Simulation summary

Compound & Symmetry & Method & Average DOS within approximately ±0.4 eV of the Fermi level [states/eV per atom] \\
\hline
Hf4NiPd7Pb4 & P-43m & r²SCAN+rVV10 & 0.402 \\